hybrid DFT (HSE06) run on an O vacancy with added H near the interface of amorphous SiO2 on amorphous InGaZnO4, 1.6 Å into the amorphous SiO2 from interface 1 (remark: one site in one model; the passivant doesn't stay bonded at the defect; an unsure charge correction; not checked against measurements) finished: Eb(H) at EF = EV of a-InGaZnO4 (vs. free H atom, Eb > 0 means bound) = 4.74 eV, H binding energy with EF at midgap of a-InGaZnO4 (free-atom reference, positive = bound) = 3.42 eV, H binding energy with EF at the conduction band edge of a-InGaZnO4 (free-atom reference, positive = bound) = 2.11 eV
hybrid DFT (HSE06) run on N substituting for O, with extra H, close to the interface of amorphous Al2O3 with bixbyite-type In2O3(001), 2.5 Å past interface 1 into the bixbyite In2O3 (remark: one site in one model; the passivant doesn't stay bonded at the defect; not checked against measurements) finished: energy required to remove the H atom to a free neutral atom at fixed defect charge +3 = 2.94 eV, energy required to remove the H atom to a free neutral atom at fixed defect charge +2 = 2.99 eV, energy gained by binding a free H atom with the Fermi level at the top of the valence band of bixbyite In2O3 = 4.28 eV
hybrid DFT (HSE06) run on O vacancy with added H near the interface of SiO2 on Si(001) (model 2), d_int = 0.8 Å (in Si, from interface #1) (remark: one site in one model; the passivant doesn't stay bonded at the defect; includes a wider rearrangement of the stack; not checked against measurements) finished: energy required to remove the H atom to a free neutral atom at fixed defect charge 0 = 1.71 eV, binding energy relative to an isolated H atom with the Fermi level at Si midgap (positive = bound) = 1.71 eV, binding energy Eb with respect to a free H atom (EF at the Si CBM, Eb > 0 if bound) = 1.96 eV
HISS run on defect complex of Ti_In and H near the interface of amorphous Al2O3 on amorphous In3GaZn2O8, 2.3 angstroms inside the In3GaZn2O8 (amorphous) from interface 1 (remark: one site in one model; not checked against measurements) finished: Eb(H) at EF = EV of a-In3GaZn2O8 (vs. free H atom, Eb > 0 means bound) = 5.82 eV, H binding energy with EF at midgap of a-In3GaZn2O8 (free-atom reference, positive = bound) = 4.22 eV, H binding energy with EF at the conduction band edge of a-In3GaZn2O8 (free-atom reference, positive = bound) = 2.63 eV
hybrid DFT (HSE06) run on H added to a Ga vacancy near the interface of amorphous HfO2 on amorphous InGa3Zn2O8, 3.0 angstroms inside the InGa3Zn2O8 (amorphous) from interface 1 (remark: one site in one model; the defect moves or rebonds away from this site; includes a wider rearrangement of the stack; the passivant doesn't stay bonded at the defect; not checked against measurements) finished: energy required to remove the H atom to a free neutral atom at fixed defect charge +3 = 5.88 eV, energy required to remove the H atom to a free neutral atom at fixed defect charge +2 = 4.60 eV
hybrid DFT (HSE06) run on O dangling bond (backed by one Si) with added H near the interface of SiO2 on the polar faces of 4H-SiC, 3.3 Å into a-SiO2 from interface 1 (a-SiO2 on Si-face (0001) 4H-SiC) (remark: one site in one model; a lower structure may be missing; this method missed its lab check) finished: energy required to remove the H atom to a free neutral atom at fixed defect charge 0 = 5.54 eV, Eb(H) (free-atom reference, EF = EV of 4H-SiC, positive if bound) = 5.54 eV, H binding energy relative to the gas-phase atom (positive when bound, EF midway between the VBM and CBM of 4H-SiC) = 5.06 eV, E_bind(H) (isolated-atom reference, exothermic positive, EF = E_CBM of 4H-SiC) = 3.49 eV
DFT (r2SCAN) run on H added to a Ga vacancy near the interface of amorphous Al2O3 on amorphous InGaZnO4, 2.2 angstroms inside the InGaZnO4 (amorphous) from interface 1 (remark: one site in one model; an unsure charge correction; the passivant doesn't stay bonded at the defect; includes a wider rearrangement of the stack; not checked against measurements) finished: H binding energy with EF at midgap of a-InGaZnO4 (free-atom reference, positive = bound) = 4.47 eV
HISS run on defect complex of an oxygen vacancy and an added hydrogen atom near the a-Al2O3/a-InGa3Zn2O8 heterointerface, 0.8 angstroms inside the InGa3Zn2O8 (amorphous) from interface 2 (remark: one site in one model; a lower structure may be missing; the passivant doesn't stay bonded at the defect; includes a wider rearrangement of the stack; not checked against measurements) finished: energy required to remove the H atom to a free neutral atom at fixed defect charge +2 = 0.43 eV, Eb(H) at EF = EV of a-InGa3Zn2O8 (vs. free H atom, Eb > 0 means bound) = 6.17 eV, H binding energy with EF at midgap of a-InGa3Zn2O8 (free-atom reference, positive = bound) = 4.27 eV, H binding energy with EF at the conduction band edge of a-InGa3Zn2O8 (free-atom reference, positive = bound) = 2.36 eV
DFT (r2SCAN) run on an N dangling bond (backed by two Si) with added H near the interface of nitrided SiO2 on Si0.75Ge0.25(110) strained to Si, 0.2 Å into the Si0.75Ge0.25 from interface 2 (remark: one site in one model; the defect moves or rebonds away from this site; a lower structure may be missing; the same calculation in HSE06 missed its lab check) finished: energy required to remove the H atom to a free neutral atom at fixed defect charge 0 = 3.37 eV, energy released on binding a free H atom when EF lies at the top of the Si0.75Ge0.25 valence band = 3.24 eV, binding energy with respect to free atomic hydrogen for a mid-gap Fermi level in Si0.75Ge0.25 (positive means favourable) = 3.37 eV, E_bind(H) (isolated-atom reference, exothermic positive, EF = E_CBM of Si0.75Ge0.25) = 3.37 eV
HISS run on defect complex of an oxygen vacancy and an added hydrogen atom near the a-HfO2/a-In2O3 heterointerface, 0.6 angstroms inside the In2O3 (amorphous) from interface 1 (remark: one site in one model; a lower structure may be missing; the passivant doesn't stay bonded at the defect; includes a wider rearrangement of the stack; not checked against measurements) finished: Eb(H) at EF = EV of a-In2O3 (vs. free H atom, Eb > 0 means bound) = 7.18 eV, H binding energy with EF at midgap of a-In2O3 (free-atom reference, positive = bound) = 5.70 eV
HISS run on defect complex of N_O and H near the interface of amorphous HfO2 on amorphous InGaZn4O7, 2.7 angstroms inside the InGaZn4O7 (amorphous) from interface 1 (remark: one site in one model; includes a wider rearrangement of the stack; the passivant doesn't stay bonded at the defect; its depth differs with its charge; not checked against measurements) finished: energy required to remove the H atom to a free neutral atom at fixed defect charge +3 = 3.46 eV, energy required to remove the H atom to a free neutral atom at fixed defect charge +2 = 2.61 eV
HISS run on a Ga dangling bond (backed by three N) with added H near the interface of SiO2 on the polar faces of GaN, 0.7 Å into the GaN from interface 1, the Ga face, (0001), of GaN against SiO2 (remark: one site in one model; a lower structure may be missing; the passivant doesn't stay bonded at the defect; the defect moves or rebonds away from this site; not checked against measurements) finished: energy required to remove the H atom to a free neutral atom at fixed defect charge +1 = 1.06 eV